{"compound": "bare Mo(110) versus methylated amorphous SiO2 (a model of SiOCH), with 2.8 Si-CH3 and 1.4 OH per nm²", "system": "initial uptake of bis(ethylcyclopentadienyl)ruthenium after the inhibitor aniline (100 Pa; a layer with a one-molecule gap in each cell wherever it stays), precursor at 10 Pa", "method": "transition-state theory on r2SCAN+rVV10 (no better than guessing on published processes)", "remark": "this method missed its lab check on sticking probabilities; first steps on ideal surfaces, not a film's selectivity; one patch of a glass that a learned potential made; the slab may have a lower form; this approach missed its lab check on selectivity; uptake on SiOCH is rough", "log10(R_Mo(110)/R_SiOCH) for uptake at 250 °C": 18.6, "log10(R_Mo(110)/R_SiOCH) for uptake at 350 °C": 15.6}